Computed values

hexagonal lanthanum oxysulphide (P3̄m1) (+4.5% biaxial strain in the (0001) plane) was studied in PW91, where its computed direct gap E_g,dir equals 3.457 eV. 3R-copper indium oxide was studied in PBE, where its computed direct gap E_g,dir equals 0.643 eV. GaAs (gallium(III) arsenide) was studied in AM05, where its computed direct gap E_g,dir equals 0.476 eV. Measurements on it find a band gap of 1.43 eV (bulk). Within HSE06, cubic ScN (scandium mononitride) (Fm3̄m) (on the lattice of LuN) is found to have a computed direct gap E_g,dir of 2.208 eV. In experiments on unstrained ScN (rock-salt, Fm-3m), the smallest direct gap is 2.1 eV. cubic TiNiSn (titanium nickel stannide) (F4̄3m) (on the lattice of HfNiSn) was studied in SCAN, where its computed direct gap E_g,dir equals 1.267 eV. Within PBE0@PBE, cubic boron monoarsenide (+2.4% biaxial strain in the (110) plane, other dimensions held) is found to have a computed direct gap E_g,dir of 4.323 eV. Experimentally, unstrained BAs (F-43m) has a smallest direct gap of 4.12 eV (298 K, ellipsometry). Within r2SCAN, CdTe (cadmium(II) telluride) (at 1 GPa) is found to have a computed direct gap E_g,dir of 1.249 eV. Measurements on CdTe (F-43m) at ambient pressure find a band gap of 1.49 eV (300 K). Within HSE06, tetragonal AgTlI₂ (I4/mcm) is found to have a computed direct gap E_g,dir of 2.193 eV. Within PBE0@PBE, rhombohedral NaN₃ (sodium azide) (R3̄m) (at 2.5 GPa) is found to have a computed direct gap E_g,dir of 6.477 eV. Within mBJ, tetragonal TlBiSe₂ (thallium bismuth diselenide) (I4/mcm) is found to have a computed direct gap E_g,dir of 0.972 eV. trigonal SrMg₂N₂ (P3̄m1) (on the lattice of CaMg2N2) was studied in HSE06, where its computed direct gap E_g,dir equals 3.575 eV. Within PW91, wurtzite ZnO (P63mc) (-1% biaxial strain in the (0001) plane) is found to have a computed direct gap E_g,dir of 0.736 eV. Experiment gives unstrained ZnO (hexagonal, P63mc) a band gap of 3.35 eV.